Calculated properties

Formula; Space group; Case; Functional; Remark; Result
free-standing (101) slab of polar orthorhombic (Pca21) Hf0.5Zr0.5O2 with 8 cation layers; -; polar axis c, Hf and Zr in alternate planes, with 1 × (O²⁻ added on the positive face and O²⁻ taken off on the negative face) per 37 Å² cell; one-shot HSE06 on r2SCAN+rVV10 orbitals and geometries; not checked against measurements; energy of the parent bulk crystal relative to the bulk monoclinic (P21/c) phase 66.1 meV per cation
α-gallium(III) oxide; -; Sn on the Ga site; r2SCAN with HSE06 band edges; this method missed its lab check; "most positive stable charge state 1 e; lowest stable charge state q 0.00 e"
amorphous InGaZnO4; -; "10 non-hydroxyl O atoms (those within 4 Å of the defect) at interstitial H (charge +1; as a hydroxyl; nearest metals In at 2.4 Å, In at 2.7 Å, Zn at 2.8 Å, Ga at 2.8 Å and In at 2.9 Å)"; r2SCAN; "not checked against measurements; a learned potential made the glass; without the cell's charged background, about 0.2 eV higher per unit of positive charge"; mean initial-state O 1s core-level shift (CLS) in binding energy vs. the same atoms without the defect 0.09 eV
the reaction CHCHCHCC* → CHCHCC* + CH* on Al-terminated Al3Ta(110); -; -; rev-vdW-DF2; -; "dTS(C–C) of the breaking bond 1.88 Å; ν‡ (magnitude of the imaginary frequency, fixed slab) 240 cm⁻¹; ZPE(TS) − ZPE(reactant state) -0.11 eV"
intermediate in the aqueous cleavage of the Si-O bond of Si(OSiH3)2(CH3)-OSiH3 (a cluster model of a low-k organosilicate) by NH2OH (by its O); -; "3 further explicit waters, etchant at 1 mol/L, associative path; at this point: adduct"; B3LYP-D4/C-PCM; -; silicon–oxygen separation along the bond to the leaving group 1.689 Å
isolated system of one neutral phosphorus atom and one neutral lanthanum atom; -; lowest-energy electronic solution found, interaction potential in units of the bare nucleus–nucleus Coulomb energy; scalar-relativistic r2SCAN; "not checked against measurements; r2SCAN's free La atom has a configuration that isn't the lowest in CCSD(T)"; "V(r)/[Z₁Z₂e²/(4πε₀r)] at a separation of 1.6 Å 0.00139; V(r)/[Z₁Z₂e²/(4πε₀r)] at a separation of 1.8 Å 0.000261; V(r)/[Z₁Z₂e²/(4πε₀r)] at a separation of 2 Å -0.000372; V(r)/[Z₁Z₂e²/(4πε₀r)] at a separation of 2.2 Å -0.000687"
a-InZnO (In:Zn = 2:1); -; "O atom (neighbours Zn at 1.98 Å (which has 4 O), Zn at 2.03 Å (5 O), In at 2.21 Å (6 O), In at 2.30 Å (5 O); 2.4 Å from the defect) at interstitial H (charge 0; as H on metal; nearest metals Zn at 1.7 Å, In at 2.3 Å, Zn at 2.4 Å, Zn at 2.6 Å and In at 3.2 Å)"; LAK on r2SCAN geometries; "a learned potential made the glass; the structure isn't a minimum in HSE06; this form is never the stable one in HSE06"; "Fermi contact coupling A_iso of ¹⁷O -27.2 MHz; principal ¹⁷O HFCC (smallest in magnitude) -12.2 MHz; ¹⁷O hyperfine tensor eigenvalue of second-largest magnitude -12.8 MHz; ¹⁷O hyperfine principal value (largest in magnitude) -56.5 MHz"
alpha-Al2O3; R-3c; Si on O's site; HSE06; "an unsure finite-size correction; the host's gap may be too narrow"; "charge-state transition level (+6/+4) referenced to the VBM 1.66 eV; charge-state transition level (+6/+4) under the CBM 6.45 eV"
hexafluorobutadiene adsorbed on Si(100)-(2×1), with one OH and one H on each dimer, and every OH on the same side of the row; -; undissociated, 0.85 molecules/nm²; r2SCAN+rVV10; at best metastable, as a reacted form is lower in r2SCAN+rVV10; "closest-contact distance between adsorbate F and surface H atoms not bonded to each other 2.24 Å; largest change in C–F bond distance upon adsorption 0.013 Å"
surface step CH3N(CH)CH2* + O* → CH3N(C)CH2* + OH* on the (110) face of molybdenum; -; -; harmonic transition-state theory on optB88-vdW//rev-vdW-DF2; the same calculation in rev-vdW-DF2 missed its lab check on barriers; "lg(kf/s⁻¹) at 200 °C, site-normalised, unit coverages 0.7; lg(kf/s⁻¹) at 300 °C, site-normalised, unit coverages 2.9; lg(kf/s⁻¹) at 400 °C, site-normalised, unit coverages 4.4; log10 of the reverse reaction rate per site in s⁻¹ at unit coverages and 300 °C 9.8"
a-SiO2 functionalized with OH at 4.1 groups/nm²; -; "Si atom (in C3H9OSi; bonded to O and 2 C, and to O of the surface) of the adsorbed product of the step O-H* + SiMe3(OMe) → O-SiMe2(OMe)* + CH4, at a coverage of 0.69/nm²"; PBEsol ΔSCF on r2SCAN+rVV10 geometries; "its lab check passed, but had no case like this; one small patch, and a learned potential made the glass; the surface is metastable, as it has a lower form; the product may have lower forms"; "Si 2p3/2 XPS binding energy referred to the vacuum level of the surface before adsorption and calibrated to a single measured peak 107.26 eV; EB(Si 2p3/2) − EB(substrate Si 2p3/2) -1.33 eV"
gas-phase dissociative ionization e⁻ + Ru(EtCp) → Ru + EtCp⁺ + 2 e⁻; -; -; ωB97M-V//ωB97X-D3(BJ); "not checked against measurements; an atom's spin-orbit lowering may be too small; a ground state's spin is unsure"; 0 K thermochemical threshold energy 11.20 eV
the gas-phase reaction Hf(vinyl)(NMe2)3 → HfH(NMe2)3 + C2H2; -; -; ωB97M(2)//PBE0-D3(BJ); not checked against measurements; enthalpy of activation at 298 K (one step) 193.4 kJ mol⁻¹
clean (110) surface of tungsten; -; "reaction Mo(cht)(CO)3 → Mo(cht)(CO)2* + CO* (Mo(cht)(CO)3 = tricarbonyl(cycloheptatriene)molybdenum) at a full inhibitor layer of acetic acid (bound by AcOH → C2H3O2* + ½ H2; 7.4 per nm²), less one molecule per cell,, in-plane cell area 1.48 nm², pressure of the gas 10 Pa"; transition-state theory on rev-vdW-DF2//r2SCAN+rVV10; "not checked against measurements; a lower path may exist; an unconfirmed saddle; with estimated vibrations"; "log10 of the net turnover frequency in s⁻¹ at 150 °C, neglecting competing reactions -22.3; log10 of the net turnover frequency in s⁻¹ at 250 °C, neglecting competing reactions -18.9; log10 of the net turnover frequency in s⁻¹ at 350 °C, neglecting competing reactions -16.6"
monoclinic zirconium dioxide; -; interstitial As; HSE06; "a lower state may be missing; this method missed its lab check"; "most positive stable charge state 5 e; lowest stable charge state q -3 e"
clean (0001) surface of ruthenium; -; "reaction Ru(cymene)(chd) → C16H21Ru* + H* (by C-H scission; Ru(cymene)(chd) = (1,3-cyclohexadiene)(p-cymene)ruthenium), slab cell with a surface area of 1.01 nm²"; RPBE//r2SCAN+rVV10; "r2SCAN+rVV10 missed its lab check on barriers; a higher saddle may lie on the way; crowded by its periodic images; the adsorbed molecule has a nearly broken bond"; reaction barrier from the adsorbed state 0.73 eV
wurtzite gallium nitride; -; B on the N site, q = +4, B relaxed into a vacancy–B_i-like complex, phonon–electron scattering omitted, n_def = 1 × 10^20 cm^-3; r2SCAN + T-matrix and Boltzmann transport; "this method missed its lab check on dopants that give free carriers; the defect's scattering is probably a little low; rough, as a distortion around the defect is nearly unstable"; "⟨τph-def⁻¹⟩ at 1 THz (IFC perturbation only) 0.84 ns⁻¹; ⟨τph-def⁻¹⟩ at 1.5 THz (IFC perturbation only) 8.3 ns⁻¹; ⟨τph-def⁻¹⟩ at 2 THz (IFC perturbation only) 160 ns⁻¹; ⟨τph-def⁻¹⟩ at 3 THz (IFC perturbation only) 200 ns⁻¹; ⟨τph-def⁻¹⟩ at 4 THz (IFC perturbation only) 140 ns⁻¹; ⟨τph-def⁻¹⟩ at 6 THz (IFC perturbation only) 180 ns⁻¹"
polar orthorhombic (Pca21) ZrO2 with Ga on 3.12% of the cation sites and F on 1.56% of the anion sites; -; stress-free, one quasi-random Zr31GaO63F cell, single domain, axis 1 the long one and 3 along the polarization as counted from fluorite; PBEsol; not checked against measurements; "piezoelectric stress constant e33 -1.61 C/m2; piezoelectric stress constant e31 -1.80 C/m2; piezoelectric stress constant e32 -1.84 C/m2; piezoelectric stress constant e15 -0.34 C/m2; piezoelectric stress constant e24 0.77 C/m2"
bare monoclinic HfO2(-111); -; Cl atom (bonded to Hf, and to 2 Hf of the surface) of intact adsorbed HfCl4, coverage 0.76 per nm²; r2SCAN+rVV10; partly dissociated, with a bond stretched by over 18%; "d(Cl–Hf) 2.75 Å; minimum Cl–Hf bond distance to the substrate 2.91 Å; Cl-Hf bond length to surface (max) 3.04 Å; height relative to the topmost heavy atom of the surface before adsorption 1.1 Å"
isolated system of one neutral carbon atom and one neutral fluorine atom; -; putative electronic ground state; scalar-relativistic r2SCAN; -; "HOMO energy at 0.25 Å -5.12 eV; HOMO energy at 0.3 Å -4.93 eV; HOMO energy at 0.35 Å -2.95 eV; HOMO energy at 0.4 Å -2.61 eV; HOMO energy at 0.45 Å -2.51 eV; HOMO energy at 0.5 Å -2.44 eV"
breakdown of COOH already adsorbed on cobalt (0001) into CO* and OH*; -; -; harmonic transition-state theory on RPBE//rev-vdW-DF2; the saddle is mainly another motion than the bond's breaking; "log10 of the forward rate coefficient in s⁻¹ at 200 °C 10.3; log10 of the forward rate coefficient in s⁻¹ at 300 °C 10.8; log10 of the forward rate coefficient in s⁻¹ at 400 °C 11.2; log10 of the reverse reaction rate per site in s⁻¹ at unit coverages and 300 °C 1.6"
the gas-phase ion-pair formation e⁻ + CF3CH=CHF → CF3CHCH⁺ + F⁻ + e⁻; -; parent molecule: (E)-1,3,3,3-tetrafluoropropene; CCSD(T)//ωB97X-D3(BJ); not checked against measurements; 0 K thermochemical threshold energy 11.25 eV
amorphous WO3 with 4.1 OH/nm² (model of the native oxide on W); -; reaction O-H* + MoCp2H2 → O-MoH2(C5H5)* + CpH (MoCp2H2 = bis(cyclopentadienyl)dihydridomolybdenum), slab cell with a surface area of 1.46 nm²; r2SCAN+rVV10; "not checked against measurements; one patch of a glass that a learned potential made"; "ΔE, separated reactants → adsorbed products -0.77 eV; ΔEr for non-interacting reactants going to non-interacting products 0.59 eV; energy cost of desorbing the volatile by-product 1.36 eV"
clean Ru(0001) vs. methylated amorphous SiO2 as a proxy for SiOCH, with Si-CH3 and OH densities of 2.8 and 1.4 nm⁻²; -; "initial uptake of tricarbonyl(trimethylenemethane)ruthenium after the inhibitor CF3COOH (100 Pa; a layer with a one-molecule gap in each cell wherever it stays), precursor pressure of 10 Pa"; transition-state theory on optB88-vdW//r2SCAN+rVV10 (no better than guessing on published processes); "r2SCAN+rVV10 missed its lab check on sticking probabilities; first steps on ideal surfaces, not a film's selectivity; one patch of a glass that a learned potential made; the slab may have a lower form; this approach missed its lab check on selectivity"; log10 of the Ru(0001)/SiOCH uptake rate ratio at 150 °C -21.0